| compound | case | functional | remark | result |
|---|---|---|---|---|
| Ta:ZrO2, monoclinic P21/c, with Ta on 12.5% and compensating vacancies on 3.12% of the cation sites | zero pressure, one Zr27Ta4O64 SQS | r2SCAN+rVV10 | not checked against measurements | Hill bulk modulus 164 GPa; Hill shear modulus 89 GPa |
| amorphous In-Ga-Zn-O (In:Ga:Zn = 1:3:6) | O vacancy (charge +1; the missing O was bonded to 1 Ga and 3 Zn; nearest metals Zn at 1.8 Å, Ga at 1.8 Å, Zn at 2.4 Å, Zn at 2.7 Å and Zn at 3.3 Å) | r²SCAN | not checked against measurements; a learned potential made the glass; this form is never the stable one in HSE06 | standard deviation of the whole ESR pattern from In, Ga and H hyperfine splittings 56.5 mT; standard deviation of the whole ESR pattern from In, Ga and H hyperfine splittings (without the nucleus that adds most) 3.6 mT; participation ratio of the spin (as a share of a cell of about 150 atoms) 0.052 |